compound & space group & functional & remark & result \\
\hline
ordered ZrS2Br1.5Cl0.5 & P1 & BEEF-vdW & - & hole effective mass m_h* harmonically averaged over directions 2.513 m_e \\
AcCsSeTe & R3m & DFT-r2SCAN & - & hole effective mass m_h* harmonically averaged over directions 0.624 m_e \\
MgHgZn3Se5 & R3m & r2SCAN+D3(BJ) & - & hole effective mass m_h* harmonically averaged over directions 0.330 m_e \\
AlB2LuO6 & R-3 & DFT-r2SCAN & doubtful & hole effective mass m_h* harmonically averaged over directions 2.280 m_e \\
LiAlSe2 & I4/mcm & DFT (LDA) & - & hole effective mass m_h* harmonically averaged over directions 0.614 m_e \\
SrCaNBr & R3m & DFT-PBEsol & doubtful & hole effective mass m_h* harmonically averaged over directions 2.317 m_e \\
F7InLuY & Amm2 & r2SCAN+rVV10 & - & hole effective mass m_h* harmonically averaged over directions 3.685 m_e \\
Br6MgRbSc & P312 & DFT-PBEsol & doubtful & hole effective mass m_h* harmonically averaged over directions 1.039 m_e \\
RbRhSe2 & R-3m & rev-vdW-DF2 & - & hole effective mass m_h* harmonically averaged over directions 1.075 m_e \\
ordered PbS0.25Se0.5Te0.25 & R3m & DFT-r2SCAN & - & hole effective mass m_h* harmonically averaged over directions 0.679 m_e \\
BeK2P2Rb2 & R-3m & DFT-r2SCAN & - & hole effective mass m_h* harmonically averaged over directions 1.946 m_e; highest phonon frequency at q = 0 for the cell used in the calculation 871.9 1/cm \\
ordered BaLaCuS2Te0.5Se0.5 & Amm2 & vdW-DF2 & doubtful & hole effective mass m_h* harmonically averaged over directions 0.818 m_e \\